Crystal & Symmetry & Method & Result \\
\hline
cubic PtCu & P2₁3 & r2SCAN+rVV10 & density of states N(E) averaged over approximately E_F ± 0.2 eV 0.693 states/eV per atom \\
tetragonal Hf₈NiCo₃ & P4/mmm & optPBE-vdW & net spin moment 0.12 μ_B/atom \\
NbMoRuCo3 & R3m & PET-OMat-S (machine-learned potential) & frequency of the lowest Γ-point optical mode (negative values denote imaginary frequencies) -67.39 1/cm \\
trigonal CsMoSeO₆ & P312 & DFT-PBEsol & calculated bandgap energy 0.00 eV \\